First-principles data

Crystal	Space group	Case	Functional	Remark	Result
amorphous In-Ga-Zn-O (In:Ga:Zn = 2:1:2)	-	O atom (bonded to 2 In, 1 Ga and 1 Zn; 3.27 Å from the defect) at an O vacancy (charge +2; the missing O was bonded to 3 In and 1 Zn; nearest metals In at 2.1 Å, Zn at 2.1 Å, In at 2.3 Å, In at 2.7 Å and In at 3.3 Å)	r²SCAN	such values missed their lab check; a learned potential made the glass; the sign means little, as η is near 1	NQCC C_Q for ¹⁷O -1.38 MHz; quadrupole asymmetry parameter η 0.97
Mo(110) bearing 5.4 terrace Cl per nm²	-	etch step *MoCl3 + *Cl → MoCl4(g) (the Mo is an adatom, and takes Cl from the terrace), 1.12 nm² cell	rev-vdW-DF2//r2SCAN+rVV10	not checked against measurements; a structure isn't fully relaxed; its electronic state is in doubt; the open-shell product is less sure	overall energy barrier, desorption included (largest energy rise from any state to any later state) 4.95 eV
(CH₃)_N in free-standing monolayer h-BN	-	-	dielectric-dependent range-separated hybrid r2SCAN	one charge is never the lowest in HSE06 (negative U); such values missed their lab check	(+1/+2) CTL above the VBM 0.55 eV; (+2/+1) charge transition level relative to the vacuum level -7.29 eV; (−2/−1) CTL above the VBM 6.56 eV; (-1/-2) charge transition level relative to the vacuum level -1.29 eV
V_O–N complex near the a-Al₂O₃/a-InGaZnO₄ interface	-	2.0 Å into the amorphous Al2O3 from interface 2	r²SCAN	one site in one model; its depth differs with its charge; not checked against measurements	N binding energy at fixed charge state q = +1 (free-atom reference, positive = bound) 4.54 eV
TiSi₂	No. 63	Bᵢ	LAK + defect scattering theory	not checked against measurements	Tr(Δρ0)/(3c) (c → 0) 12.7 μΩ cm per at.%
ordered Ga₀.₁₂₅Al₀.₈₇₅N	No. 8	Pt_Al, an ordered alloy, on the 2a site with 4 N neighbours at a mean 1.90 Å	HSE06	-	nearest-neighbour distance dNN of Pt (neighbour: N), charge -1 2.10 Å; Pt off-site displacement, q = -1 0.28 Å; nearest-neighbour distance dNN of Pt (neighbour: N), charge -2 2.09 Å; Pt off-site displacement, q = -2 0.43 Å; nearest-neighbour distance dNN of Pt (neighbour: N), charge -3 2.10 Å; Pt off-site displacement, q = -3 0.56 Å
InGaZnO₄ in a low-density amorphous state at 5.53 g/cm³	-	Zn atom (bonded to 5 O at 1.93 to 2.14 Å), defect-free, quenched sample 6	r2SCAN with semicore states	such values missed their lab check; a learned potential made the glass	QCC C_Q for Zn-67 17.7 MHz
amorphous In-Ga-Zn oxide (In:Ga:Zn = 2:3:1)	-	Ga atom (with a share of the trapped electrons; neighbours O at 1.91, 1.98, 1.98 and 2.03 Å; nearest metal In at 2.83 Å; 3.22 Å from the defect) at interstitial H (charge -1; as a hydroxyl; nearest metals Ga at 2.5 Å, Ga at 2.6 Å, Ga at 2.6 Å, In at 2.9 Å and In at 2.9 Å)	HSE06 ΔSCF on r2SCAN geometries	not checked against measurements; a learned potential made the glass; it may ionize in a larger cell; metals trap two of the electrons, and in HSE06 such forms are almost never as stable as charge +1; without the cell's charged background, about 0.2 eV higher per unit of positive charge	Ga 2p chemical shift in binding energy, referenced to the average of all Ga sites in the defect-free film -0.47 eV
SnS-structured SnS in the monolayer limit	-	at +2% strain along the armchair axis with the other axis held, relaxed from a polar start	HSE06 on r2SCAN+rVV10 geometries	not checked against measurements	calculated band gap 2.24 eV
I-substituted ZnO (P63mc, O-site dopant fraction 2.78%, dopant concentration 1.2×10²¹ cm⁻³)	-	periodic array of neutral dopants, at the undoped r2SCAN lattice, no spin-orbit coupling	HSE06 on r2SCAN geometries	this method missed its lab check	band-filling shift of the absorption edge for as many electrons in the rigid bands of the dopant-free host 1.320 eV; rigid-band conductivity effective mass of the pure host at the same free-electron density 0.447 m_e; unscreened plasma energy Ep for an equal density of conduction electrons in the frozen band structure of the undoped crystal 1.90 eV
anatase TiO2 with 6 Zr for Ti in 8 formula units	-	one quasi-random cell, stress-free, space group P-1, the ideal anatase cell's axes a ≤ b, single domain at 0 K and fixed strain	PBEsol	the same calculation in r2SCAN+rVV10 missed its lab check	dielectric constant along b between fields of ±1 MV/cm 27.8; b-axis polarisation at 1 MV/cm relative to zero field 2.37 μC/cm²; energy storage density at 1 MV/cm along b 1.18 J/cm³
oxygen vacancy near the a-Al₂O₃/a-SiO₂ interface	-	0.1 Å into the amorphous SiO2 from interface 2, at a site bonded to 1 Al + 1 Si	HISS	one site in one model; shallow levels aren't counted; a nearby site is lower; a lower state of another sort isn't counted; includes a wider rearrangement of the stack	equilibrium trap charge state with EF at Ev of a-Al₂O₃ 2 e; q at EF = E_CBM of amorphous Al₂O₃ 0.00 e
Co at the Cu(111)/Ta-terminated rock-salt TaN(111) coincidence interface	-	one solute atom per 0.72 nm², matched at 13:9 surface cells, rotated by 13.9°, TaN strained by -2.3% and -2.3%	r²SCAN	this method missed its lab check; an idealized interface, with no sites tried inside the TaN; the partner has distorted; the conductor would break within itself first	change in ideal work of separation per segregant atom, Rice-Wang thermodynamic model, segregant on the TaN fracture surface (negative if embrittling) -0.15 eV; change in interfacial work of separation ΔW_sep per area, solute on the TaN side after fracture -0.03 J/m^2
alpha-quartz SiO₂	-	Ptᵢ, net spin 0 μB at charge +2 and 1 μB at charge +1	r²SCAN	this method missed its lab check	(+1/+2) CTL above the VBM 1.03 eV; (+1/+2) CTL below the CBM 5.57 eV
amorphous indium zinc oxide with an atomic In:Zn ratio of 2:1	-	In atom (neighbours O at 2.05, 2.13, 2.13, 2.13 and 2.20 Å; nearest metal In at 3.24 Å; 4.84 Å from the defect) at an O vacancy (charge +1; the missing O was bonded to 3 In and 1 Zn; nearest metals In at 1.8 Å, In at 2.2 Å, Zn at 2.2 Å, In at 2.8 Å and In at 3.6 Å)	LAK on r2SCAN geometries	not checked against measurements; a learned potential made the glass; it may ionize in a larger cell; the isotropic part lacks core polarization; this form is never the stable one in HSE06	¹¹⁵In isotropic hyperfine coupling constant 84.0 MHz; principal hyperfine parameter Aii of ¹¹⁵In (smallest in magnitude) 81.0 MHz; ¹¹⁵In hyperfine coupling tensor principal component (intermediate in magnitude) 82.0 MHz; principal ¹¹⁵In hyperfine coupling constant of greatest magnitude 89.0 MHz
metal-insulator-metal stack (amorphous HfO₂, TiN(001) electrodes, O excess of 5.2 atoms/nm²)	-	Ti atom (bonded to 5 O at 1.80 to 2.22 Å and 1 N at 2.29 Å; 3.4 Å from the defect's centre; 2.1 Å into the amorphous HfO2 from the electrode's outer plane) at Cl on N's site (in the electrode's outer plane) in a stack	PBEsol ΔSCF on r2SCAN geometries	atoms' shifts narrowly missed their lab check; one small model of the interface; the stack has a lower, rebuilt form; includes a wider rearrangement of the stack; atoms move off their sites; a final state screened by an electron from the metal, up to 1 eV under the poorly screened one	Ti 2p3/2 CEBE (zero at EF, scale calibrated to one measured line) 457.01 eV; shift in the titanium 2p binding energy from its average in the interior of the electrode in the structure without the defect 1.51 eV; Ti 2p binding energy shift due to initial-state effects, relative to the line averaged over the electrode interior before the defect is introduced 1.15 eV; total minus initial-state Ti 2p core-level shift, both measured from the mean line inside the electrode in the defect-free model 0.36 eV
PtAl₂	No. 225	cleavage along the (111) plane, fluorite-type structure, cut between atomic planes 1.70 Å apart, with Al outermost on both sides	r²SCAN	-	cohesive stress at a rigid separation of 1.05 Å 13.8 GPa; cohesive stress at a rigid separation of 1.4 Å 9.86 GPa; cohesive stress at a rigid separation of 1.9 Å 5.59 GPa; cohesive stress at a rigid separation of 2.6 Å 2.30 GPa; cohesive stress at a rigid separation of 3.6 Å 0.57 GPa
diamond cubic Si	Fd-3m	C on Si's site next to interstitial H, charge +1, C3v symmetry, local vibrational mode: the 4th highest of 4	r²SCAN	-	H→D isotope shift of the defect's harmonic vibrational frequency -9.2 1/cm; ν(H)/ν(D) (harmonic, H → D at the defect) 1.017; harmonic vibrational frequency shift on substituting ¹³C for the defect's ¹²C -9.3 1/cm
3C-SiC	No. 216	Pdᵢ, in the lowest form on its migration path	r²SCAN	a rival form or path lies close; not checked against measurements	V_rel (q = 0) 18.0 Å^3
an extra Al atom in amorphous Si2N2O	-	charge +3, Fermi level at mid-gap, mean over cells' lowest sites	r2SCAN+rVV10 on r2SCAN geometries	not checked against measurements; a learned potential made the glass; the guest binds to a flaw of the glass in some cells	formation energy in the Al-rich limit (bulk Al reference) 2.42 eV; solution energy (atomic Al reference) -1.32 eV
pristine W(110)	-	surface W atom (bonded to 10 W, and to O and C of the adsorbate; 0.2 Å above the adsorbate-free surface's top heavy atom) beside intact adsorbed CO2, coverage 0.88 per nm²	r2SCAN ΔSCF on r2SCAN+rVV10 geometries	its lab check passed, but had no case like this; at best metastable, as a reacted form is lower	tungsten 4f7/2 electron binding energy below the Fermi level after calibration against a single experimental peak 31.59 eV; XPS chemical shift of W 4f7/2 from the substrate component 0.20 eV; W 4f7/2 initial-state shift vs. the substrate line 0.37 eV; relaxation contribution to the W 4f7/2 chemical shift with respect to the substrate peak -0.17 eV
lithium interstitial in amorphous WO₃	-	Fermi level at mid-gap	PBEsol on r2SCAN geometries	not checked against measurements; a learned potential made the glass	most stable charge state 1 e
gas-phase reaction Zn(C2H5)I → ZnI + C2H5	-	-	a collision-limit estimate on PBE0-D3(BJ) with Lindemann falloff	not checked against measurements	lg(k_upper / s⁻¹) at 300 °C, 100 Pa of N₂ -6.3
pseudomorphic Ni/Mo(110)	-	2 monolayers	r2SCAN+rVV10	-	electronic work function (EWF) 4.26 eV; shortest bond from the contact layer to a substrate Mo atom 2.48 Å; Bader charge per atom in the first layer -0.26 e; absolute Hirshfeld spin moment per atom of the top layer 1.04 μB; d-band center of the top layer relative to the Fermi level -1.88 eV